Computed values

InAlO3 in R3m, No. 160; r²SCAN; ε(0): 10
tetragonal CsAgCl2; r²SCAN; ε(0): 8
yttrium orthoborate in R-3c, No. 167; r²SCAN; ε(0): 13
lithium aluminum tetrafluoride in C2/m, No. 12; r²SCAN; ε(0): 3
cristobalite-type BPO4 in I-4; r2SCAN+rVV10; ε(0): 5
SrCaZr2O6 in Pmc21, No. 26; r²SCAN; ε(0): 36
Na3MoO4Cl in P-43m, No. 215; r²SCAN; ε(0): 8
Pb2Si3O8 in I-43m, No. 217; r²SCAN; ε(0): 7